{"compound": "NiZn/GaAs(001)", "method": "r2SCAN with HSE06 band edges", "remark": "this method failed its lab check", "electron barrier [eV]": 0.65, "hole barrier [eV]": 0.57}